First-principles data

| formula | space group | method | result |
|---|---|---|---|
| Cs<sub>5</sub>AsP<sub>4</sub>S<sub>12</sub> | P4<sub>2</sub>/m | r2SCAN+rVV10 | d<sub>NN</sub>(P–S) 1.97 angstrom; d<sub>NN</sub>(As–S) 2.57 angstrom; d<sub>NN</sub>(Cs–S) 3.54 angstrom |
| TiVSb | Pmmn | DFT-r2SCAN | d<sub>NN</sub>(V–Sb) 2.75 angstrom; d<sub>NN</sub>(Ti–Sb) 2.78 angstrom |
| NiPt<sub>4</sub>Cu | P4/mmm | DFT-r2SCAN | d<sub>NN</sub>(Ni–Pt) 2.60 angstrom; d<sub>NN</sub>(Pt–Cu) 2.64 angstrom |
| K<sub>2</sub>ReBr<sub>4</sub>Cl<sub>2</sub> | C2/m | r2SCAN+rVV10 | d<sub>NN</sub>(Re–Cl) 2.36 angstrom; d<sub>NN</sub>(Re–Br) 2.52 angstrom; d<sub>NN</sub>(K–Cl) 3.17 angstrom |
| Pd<sub>2</sub>PtGe<sub>4</sub> | C2/m | DFT-r2SCAN | d<sub>NN</sub>(Ge–Ge) 2.49 angstrom; d<sub>NN</sub>(Pd–Ge) 2.52 angstrom; d<sub>NN</sub>(Pt–Ge) 2.53 angstrom |
| Mg<sub>5</sub>Pt<sub>6</sub>Ga | Immm | DFT-r2SCAN | d<sub>NN</sub>(Pt–Ga) 2.67 angstrom; d<sub>NN</sub>(Mg–Pt) 2.70 angstrom |
| Ba<sub>2</sub>Au<sub>3</sub>In<sub>4</sub>Bi | P-4m2 | DFT-r2SCAN | d<sub>NN</sub>(Au–In) 2.73 angstrom; d<sub>NN</sub>(In–Bi) 2.97 angstrom; d<sub>NN</sub>(Ba–In) 3.68 angstrom |
| Ba<sub>2</sub>SrPbS<sub>4</sub> | Imma | r2SCAN+rVV10 | d<sub>NN</sub>(Sr–S) 3.03 angstrom; d<sub>NN</sub>(Pb–S) 3.04 angstrom; d<sub>NN</sub>(Ba–S) 3.14 angstrom |